Calculated properties

When Sn2PtS6 (C2/m) is calculated with rev-vdW-DF2, the volume is 21.5 Å³/atom.
We ran DFT (PBEsol) on a (110)-oriented film of AlCoTiV (thickness ≈ 8 Å, Mg substituted for the outermost Al) and found that its magnetization M is 0.13 μB per atom.
When a neutral copper interstitial defect (Cu_{i}) in rhombohedral B2KO6Sb (R-3, No. 148) (40-atom supercell, referenced to the pure elements) is calculated with BEEF-vdW (remark: doubtful: it includes the strain energy of another functional's geometry), the ΔEf is 3.33 eV.
We ran hybrid DFT (HSE06) on Li substituting for Mg (site 1 of 2) in Mg2HfZrN4 (P2/m) (1 in 8) and found that its ΔE_sub is 2.64 eV.